First-principles data

We ran r²SCAN+rVV10 on the reaction MoCl5 → MoCl4* + Cl* at a full inhibitor layer of butanal (bound by butanal → C4H7O* + ½ H2; 3.8 per nm²) on bare Ru(0001) (1.57 nm² cell) (remark: not checked against measurements; a higher saddle may lie on the way; from a constrained structure, not a true saddle; the inhibitors move aside, over an unknown barrier; the top may be a constrained point on the way into the layer) and found that its ΔE_TS (vs. separated reactants) is -1.43 eV and its TS energy on the inhibited surface relative to that on the uninhibited surface, each at its best site is 4.39 eV.
When the reaction [C2H3O2]* + Ru(acac)3 → acac* + [C2H3O2]Ru(acac)2 (Ru(acac)3 = tris(acetylacetonato)ruthenium) at a full inhibitor layer of acetic acid (bound by AcOH + NH2* → C2H3O2* + NH3; 4.3 per nm²), less one molecule per cell, on amorphous Si3N4 with 4.3 NH2 and 4.3 NH per nm² (1.16 nm² cell) is calculated with HSE06-D3(BJ)//r²SCAN+rVV10 (remark: not checked against measurements; its edge-sharing tetrahedra may be unusually reactive; one patch of a glass that a learned potential made; the slab has a lower form), the ΔE_TS (vs. separated reactants) is 2.52 eV, the activation energy from the adsorbed state is 3.74 eV, the ΔE_r for forming the adsorbed products from the non-interacting reactants is 0.64 eV and the net reaction energy with reactants and products at infinite separation is 0.78 eV.